[LAK on r²SCAN geometries] InGaZnO4 (R3m) with Zr on 11.1% of the Ga sites (1.4×10²¹ cm⁻³), crystal with Ga and Zn in separate layers, periodic array of neutral dopants, at the undoped r2SCAN lattice, no spin-orbit coupling (remark: not checked against measurements): Fermi level above the conduction band edge (undoped host with as many electrons in rigid bands) = 1.309 eV, density of states at the Fermi level (undoped host with as many electrons in rigid bands) = 2.1e+21 per eV per cm³
[LAK on r²SCAN geometries] silicon (space group Fd-3m) substitutionally doped with carbon to 7.7×10²⁰ atoms/cm³ (1.56 atomic percent), neutral dopants on a regular lattice, r2SCAN cell of the dopant-free crystal, SOC off (remark: not checked against measurements): number of free carriers per dopant in the host's bands = 0.00
[TASK] near-interfacial V_O defect with one H atom added, a-Al₂O₃ on a-InGaZn₄O₇, z = 0.4 Å into amorphous Al₂O₃, with z = 0 at interface 2 (remark: one site in one model; shallow levels aren't counted; the passivant doesn't stay bonded at the defect; a nearby site is lower; a lower state of another sort isn't counted; includes a wider rearrangement of the stack): stable charge with the Fermi level at the VBM of amorphous InGaZn4O7 = 3 e, stable charge with the Fermi level at the CBM of amorphous InGaZn4O7 = 1 e
[r²SCAN+SOC] Al₂Mg in No. 141 (remark: not checked against measurements): ballistic conductance per area (across the (001) plane) = 0.917 ×10¹⁵ S/m², ballistic conductance per area (across the (100) plane) = 0.998 ×10¹⁵ S/m², ballistic conductance per area (across the (110) plane) = 1.03 ×10¹⁵ S/m², ballistic conductance per area (across the (101) plane) = 0.995 ×10¹⁵ S/m², ballistic conductance per area (across the (111) plane) = 1.03 ×10¹⁵ S/m², ballistic conductance per area (mean over all planes) = 0.985 ×10¹⁵ S/m²
[RPBE-D3(0) on r²SCAN+rVV10 geometries] one S atom on free-standing pristine monolayer 1H-WS2 (remark: r2SCAN+rVV10 missed the one such barrier measured; bonds of the sheet break open; the guest pulls one of the sheet's atoms from its place; changing places with one of the sheet's atoms may be far easier; changing places with one of the sheet's atoms is probably far easier; partly strain, at r2SCAN+rVV10's lattice constant): energy relative to the free atom (at the transition state for passing through) = 3.96 eV
[HSE06-D3(BJ)//r²SCAN+rVV10] clean Si(001)-2x1 with its in-plane lattice constant changed by −3.0%, reaction Ge (adatom) + Si (top layer) → Ge (top layer) + Si (adatom) (an adatom's exchange into the top layer), surface supercell of 2.22 nm² (remark: not checked against measurements): reaction energy = 0.30 eV, reaction energy (to the product, at the best site found) = 0.08 eV
[r²SCAN + T-matrix and Boltzmann transport] indium gallium zinc oxide in No. 160, V_In, modeled as ordered, q = -3 defects at 1E20/cm³, no phonon scattering by electrons or holes (remark: this method missed its lab check on dopants that give free carriers; the defect's scattering is probably a little low; the real, disordered material conducts heat much less well; a lower structure may have been missed; this charge state may not be the stable one): mean phonon-defect scattering rate (0.5 THz) = 0.20 ns⁻¹, mean phonon-defect scattering rate (1 THz) = 2.7 ns⁻¹, mean phonon-defect scattering rate (1.5 THz) = 12 ns⁻¹, mean phonon-defect scattering rate (2 THz) = 31 ns⁻¹, mean phonon-defect scattering rate (3 THz) = 120 ns⁻¹, mean phonon-defect scattering rate (4 THz) = 130 ns⁻¹
[scalar-relativistic r²SCAN] single gas-phase pair of neutral Li and O atoms, lowest-energy electronic state found: highest occupied orbital energy (1.2 Å apart) = -6.17 eV, highest occupied orbital energy (1.3 Å apart) = -5.82 eV
[r²SCAN+rVV10] polar o-phase (Pca21) ZrO₂ (100) film with 6 layers of metal ions and vacuum on both sides, bulk P along [001], NH₃ surface density of 2 per 26 Å² on each of the two faces (remark: not checked against measurements): mean bond length in cation layer 1 (counted from the surface, mean of both faces) = 2.096 Å, mean bond length in cation layer 2 (counted from the surface, mean of both faces) = 2.121 Å, mean bond length in cation layer 3 (counted from the surface, mean of both faces) = 2.136 Å
[unimolecular rate theory on r²SCAN-D4//PBE0-D3(BJ)] gaseous TaBr5, at 10 Pa with 100 Pa N₂ as the bath gas (remark: the same calculation in ωB97M-V missed its lab check on main-group rates): log10 of an upper bound on the total one-step unimolecular decomposition rate in s⁻¹ (100 °C) = -22.5, log10 of an upper bound on the total one-step unimolecular decomposition rate in s⁻¹ (200 °C) = -14.1, log10 of an upper bound on the total one-step unimolecular decomposition rate in s⁻¹ (300 °C) = -8.8, log10 of an upper bound on the total one-step unimolecular decomposition rate in s⁻¹ (400 °C) = -5.1, temperature at which an upper bound on the total one-step unimolecular decomposition rate reaches 0.01 s⁻¹ = 530 °C
[transition-state theory on r²SCAN+rVV10] clean W(110), reaction MoCl5 → MoCl4* + Cl* at a full inhibitor layer of pyrrole (bound by pyrrole → C4H4N* + ½ H2; 4.7 per nm²), in-plane cell area 1.48 nm², pressure of the gas 10 Pa (remark: not checked against measurements; each molecule is taken to wait as the bound ion; from a constrained structure, not a true saddle; the adsorbed precursor is ionized, so this holds only at about one per cell; the top may be a constrained point on the way into the layer; with estimated vibrations): log10 of the prefactor of the reaction from the adsorbed state in s⁻¹ (400 °C) = 11.4, log10 of the rate constant of the reaction from the adsorbed state in s⁻¹ (400 °C) = 0.2
[a collision-limit estimate on PBE0-D3(BJ)] gas-phase reaction CuCp(py) → CuCp + pyridine, py: pyridine (remark: not checked against measurements): log10 of an upper bound on the high-pressure rate constant in s⁻¹ (200 °C) = -0.9, log10 of an upper bound on the high-pressure rate constant in s⁻¹ (300 °C) = 2.2, log10 of an upper bound on the high-pressure rate constant in s⁻¹ (400 °C) = 4.4